Calculations on an interstitial Mg atom in organosilicate glass (SiCOH) with one methyl per three Si atoms (charge +2, mean over cells) with r2SCAN+rVV10 on r2SCAN geometries (remark: not checked against measurements; the glass is a bond-switching model) yield a barrier to diffuse 10 Å from its lowest-energy site of 1.78 eV. Calculations on an In atom inserted into amorphous Si$_4$O$_5$N$_2$ (charge +1, mean over cells) with DFT-r2SCAN (remark: not checked against measurements; a learned potential made the glass) yield a barrier to diffuse 10 Å from its lowest-energy site of 2.16 eV. With HSE06 on r2SCAN geometries, we obtain for Rh interstitial in hydrogenated amorphous silicon carbonitride (a-SiCN:H, 39 at.% H) (charge +1, mean over cells) (remark: not checked against measurements; the glass is a bond-switching model; a lower path may be missing) a barrier to diffuse 10 Å from its lowest-energy site of 2.70 eV. With DD-PBE0 on r2SCAN geometries, we obtain for Cd dissolved interstitially in low-k organosilicate glass (SiCOH) with two CH3 groups for every three Si (charge 0, mean over cells) (remark: not checked against measurements; the glass is a bond-switching model) a barrier to diffuse 10 Å from its lowest-energy site of 0.64 eV.